Crystal; Symmetry; Theory; Result
tetragonal AuInRh2; P4/mmm; r²SCAN; "Rh 4d electron count per atom (filled states) 8.5; EF-referenced center of mass of the occupied Rh 4d partial DOS -2.04 eV; Au 5d electron count per atom (filled states) 9.6; EF-referenced center of mass of the occupied Au 5d partial DOS -4.52 eV; In 5s electron count per atom (filled states) 1.1; EF-referenced center of mass of the occupied In 5s partial DOS -6.45 eV"
rhombohedral ordered K0.5Li0.5HgCl3; R-3; r2SCAN+rVV10 shifted to the HSE06 gap; "refractive index in the long-wavelength limit 1.79; ε∞ 3.20; n at 589 nm 1.83; Δn (long-wavelength limit) 0.048; optical anisotropy Δn (589 nm) 0.057; Abbe number 26"
cubic GaMgNi2; Fm-3m; r²SCAN; "shear modulus of elasticity 45.8 GPa; elastic modulus 124 GPa; Poisson's ratio (μ) 0.35; density ρ 7.01 g/cm^3; hydrostatic bulk modulus 138 GPa; A^U 6.3"
rhombohedral Ag9Ca2Y; R-3m; r²SCAN; formation energy per atom -0.2 eV per atom